We ran RPBE on Li diffusion along the Σ5 (210)[001] symmetric tilt grain boundary in fcc Rh (remark: the same calculation in r2SCAN missed its lab check) and found that its energy of substitutional Li above the most favourable Li configuration there is 0.00 eV, its energy difference between the substitutional Li–vacancy pair on Rh sites and the most stable state of Li there is 0.73 eV and its energy of the Li interstitial/interstitialcy relative to the lowest-energy Li configuration there is 0.07 eV.